## Si(110) slab with H atoms on the remaining surface sites, band of the bend of SiH bonded to Ge and two Si (2 modes per cell) beside the reacting site before the step GeH4(g) → GeH3* + H* (at two bonded surface atoms (bare Ge and bare Ge)), in-plane cell area of 1.3 nm²
r2SCAN+rVV10 results
intensity-weighted average harmonic wavenumber: 620 cm-1
harmonic frequency of the deuterated isotopologue (D replacing H): 459 cm-1

## β-Si3N4(0001) with 6.0 OH and 6.0 NH per nm², band of the bend of NH bonded to two Si (mixed with the torsion of OH bonded to Si; the lower in wavenumber of 2 such; 2 modes per cell) at the reacting site before the step O-H* + HfCl4 → O-HfCl3* + HCl, 1.5 nm² cell
PBEsol results
remark: such values missed their lab check in r2SCAN+rVV10
intensity-weighted average harmonic wavenumber: 854 cm-1

## zinc blende ZnS, Ag–H defect pair (Ag_Zn–H_i), charge 0, C3v symmetry, local vibrational mode: the 2nd highest of 4, a bend or wag of H across its bond to S, 2-fold degenerate
r²SCAN results
harmonic vibrational frequency: 519 cm-1
ω_harm (64-site cell, 1 k-point): 522 cm-1
harmonic wavenumber with deuterium substituted for the hydrogen atom of the defect: 386 cm-1

## α-cristobalite SiO2(101) with 4.9 single silanols per nm², band of the symmetric O-C stretch of CH bonded to two O (mixed with the bend of CH bonded to two O; one mode per cell) at the reacting site after the step O-HfCl3* + HCOOH → O-HfCl2(O2CH)* + HCl (earlier: HfCl4 binds at O-H and loses Cl as HCl), 1.6 nm² cell
r2SCAN+rVV10 results
remark: such values missed their lab check in r2SCAN+rVV10; the product may have lower forms
harmonic frequency: 1383 cm-1
harmonic frequency of the deuterated isotopologue (D replacing H): 1330 cm-1

## bare Ru(0001), band of the symmetric Ru-N stretch of NH2 bonded to two Ru (2 modes per cell) at the reacting site after the step N2H4 → NH2* + NH2* (N2H4 dissociates at its N-N bond), 1.0 nm² cell
rev-vdW-DF2 results
remark: such values missed their lab check in r2SCAN+rVV10; the product may have lower forms
intensity-weighted average harmonic wavenumber: 499 cm-1

## amorphous InGaZnO4 with 6.9 OH per nm², band of the antisymmetric Si-O stretch of O bonded to C and Si (mixed with the O-C stretch of CH2 bonded to C and O; skeletal bend at Si bonded to four O; one mode per cell) at the reacting site after the step O-H* + Si(OEt)4 → O-Si(OEt)3* + EtOH, 1.2 nm² cell
rev-vdW-DF2 results
remark: such values missed their lab check in r2SCAN+rVV10; one small patch, and a learned potential made the glass; the product may have lower forms
harmonic frequency: 756 cm-1

## unpassivated Ge(100) reconstructed into asymmetric dimers with p(2×2) periodicity, band of the skeletal bend at N bonded to two C, Ge and Hf (mixed with the skeletal bend at Ge bonded to three Ge and N; skeletal bend at CH2 bonded to C and N; the 3rd highest in wavenumber of 3 such; one mode per cell) at the reacting site after the step Hf(NEtMe)4 → Hf(NEtMe)3* + NEtMe*, in-plane cell area of 1.3 nm²
PBEsol results
remark: another conformer than in r2SCAN+rVV10; the product may have lower forms
harmonic frequency: 382 cm-1

## GaAs(110) with OH and H coadsorbed one per site on all first-layer Ga and As atoms respectively, band of the O-H stretch of hydrogen-bonded OH bonded to Ga (one mode per cell) at the reacting site after the step O-H* + MoO2Cl2 → O-MoO2Cl* + HCl, in-plane cell area of 1.4 nm²
r2SCAN+rVV10 results
remark: the product may have lower forms
harmonic frequency: 3635 cm-1
harmonic frequency of the deuterated isotopologue (D replacing H): 2648 cm-1

## bare Mo(110) surface, band of the symmetric Mo-Si stretch of SiH bonded to three Mo (one mode per cell) at the reacting site before the step SiH3* → SiH2* + H* (earlier: SiH4 dissociates at its bond to H), in-plane cell area of 1.1 nm²
PBEsol results
remark: such values missed their lab check in r2SCAN+rVV10
harmonic frequency: 368 cm-1

## wurtzite GaN (P63mc), F on N's site, charge 0, C1 symmetry, local vibrational mode: the only one, in a phonon gap
r²SCAN results
remark: its lab check passed, but had no case like this
harmonic vibrational frequency: 429 cm-1

## hydroxylated monoclinic HfO2(-111), with 2.3 terminal OH and 2.3 bridging OH per nm², band of the rock of CH3 bonded to Si (the 3rd highest in wavenumber of 3 such; one mode per cell) at the reacting site after the step O-H* + SiMe3Cl → O-SiMe3* + HCl, 1.3 nm² cell
PBEsol results
remark: such values missed their lab check in r2SCAN+rVV10; the product may have lower forms
harmonic frequency: 643 cm-1

## 2H-WS2 (P63/mmc), vacancy of W next to interstitial H, 2H polytype, at the measured lattice, charge -1, Cs symmetry, local vibrational mode: the 2nd highest of 3, a bend or wag of H across its bond to S
PBEsol results
remark: the ground state's spin is unsure
harmonic vibrational frequency: 665 cm-1